Calculated properties

- rhombohedral InAlS₃ [#161], -1% biaxial strain in the (0001) plane: PBE0@PBE computed band gap 3.43 eV
- Al5As4Sb [R3m]: MACE-MPA-0+D3(BJ) (machine-learned potential) (remark: without LO-TO splitting) highest zone-center phonon frequency 375 cm⁻¹
- HgZnS2 [P3m1], -0.5% biaxial strain in the (10-10) plane: PBE+D3(BJ) computed band gap 0.60 eV
- rhombohedral ordered MgS₀.₂Te₀.₈ [#160]: MACE-MPA-0 (machine-learned potential) shear modulus (Hill average) 13.56 GPa, Young's modulus (Hill average) 36.66 GPa, elastic constant C11 63.71 GPa, elastic constant C12 32.96 GPa, elastic constant C13 26.80 GPa, elastic constant C33 70.29 GPa